crystal  symmetry  system  theory  result
B2AsP  P3m1  (4,4) superlattice  DFT (PBEsol)  volume 12.6 Å³/atom
Ti4AgC2Sb  P-6m2  -  BLYP  density of states within about 0.2 eV of the Fermi level 0.652 states/eV per atom